{"formula": "a-SiO₂ with an OH site density of 4.1 sites/nm²", "case": "reaction O-[C5H13O2Si]* + HfCl4 → O-HfCl3* + [C5H13O2Si]Cl at a full inhibitor layer of trimethoxy(propyl)silane (bound by Si(nPr)(OMe)3 + H* → SiC5H13O2* + CH4O; 2.8 per nm²), less one molecule per cell,, A = 1.45 nm², P = 10 Pa", "xc": "transition-state theory on ωB97M-V//r2SCAN+rVV10", "remark": "not checked against measurements; an unconfirmed saddle; one patch of a glass that a learned potential made; the slab has a lower form; with estimated vibrations", "common logarithm of the forward reaction rate coefficient (per second, from the adsorbed state) at 250 °C": -6.5}
{"formula": "amorphous Si₃N₄ with surface densities of 4.3 NH₂ and 4.3 NH per nm²", "case": "reaction [C2H3O2]* + HfI4 → I* + [C2H3O2]HfI3 at a full inhibitor layer of acetic acid (bound by AcOH + NH2* → C2H3O2* + NH3; 4.3 per nm²), A = 1.16 nm², P = 10 Pa", "xc": "transition-state theory on optB88-vdW//r2SCAN+rVV10", "remark": "not checked against measurements; its edge-sharing tetrahedra may be unusually reactive; one patch of a glass that a learned potential made; the slab has a lower form; with estimated vibrations", "common logarithm of the forward reaction rate coefficient (per second, from the adsorbed state) at 250 °C": -13.0}
{"formula": "a-HfO₂ with an OH site density of 6.7 sites/nm²", "case": "reaction O-H* + HfCp2Cl2 → O-Hf(C5H5)Cl2* + CpH (HfCp2Cl2 = dichlorobis(cyclopentadienyl)hafnium), A = 1.19 nm², P = 10 Pa", "xc": "transition-state theory on rev-vdW-DF2//r2SCAN+rVV10", "remark": "this method missed its lab check on sticking probabilities; one patch of a glass that a learned potential made; with estimated vibrations", "common logarithm of the forward reaction rate coefficient (per second, from the adsorbed state) at 250 °C": 4.3}
{"formula": "bare W(110) surface", "case": "reaction MoOF4 → MoF4* + O* at a full inhibitor layer of acetylacetone (enol) (bound by Hacac → C5H7O2* + ½ H2; 2.7 per nm²), A = 1.48 nm², P = 10 Pa", "xc": "transition-state theory on rev-vdW-DF2//r2SCAN+rVV10", "remark": "not checked against measurements; from a constrained structure, not a true saddle; the adsorbed precursor is ionized, so this holds only at about one per cell; with estimated vibrations", "common logarithm of the forward reaction rate coefficient (per second, from the adsorbed state) at 400 °C": -2.0}